Computed values

With hybrid DFT (HSE06), we obtain for TiPdAl (P6_3/mmc, #194) an energy of formation of -0.77 eV per atom. With DFT (PBEsol), we obtain for VSnO4 (I4_1md, #109) (spins up-down-up-down) a net moment of 0.00 μB per atom. Calculations on Nb2VMo (P4/mmm, #123) with DFT (PBEsol) yield an elastic constant C13 of 151.9 GPa, an elastic constant C33 of 319.9 GPa, an elastic constant C44 of 24.32 GPa, a Poisson's ratio (Hill average) of 0.400, a longitudinal speed of sound in a polycrystal of 5.520 km/s and a transverse speed of sound in a polycrystal of 2.251 km/s. Calculations on β-vanadium(V) oxide (P2_1/m, #11) (+3% uniaxial strain along [010], other dimensions held) with MACE-MPA-0+D3(BJ) (machine-learned potential) yield an energy relative to the unstrained cell of 6.696 meV/atom and a uniaxial stress, positive in tension of 5.951 GPa. Calculations on ZrSnS2Se2 (P-3m1, #164) with rev-vdW-DF2 yield a volume of 24.2 Å³ per atom. With hybrid DFT (HSE06), we obtain for CuCoSb2O7 (C2, #5) (at 8 GPa) a net moment of 0.36 μB per atom. Calculations on Li3AcAs2 (P-3m1, #164) with DFT (r2SCAN) yield a volume of 20.5 Å³ per atom. With optPBE-vdW, we obtain for BaPb (P6_3/mmc, #194) a volume of 46.4 Å³ per atom.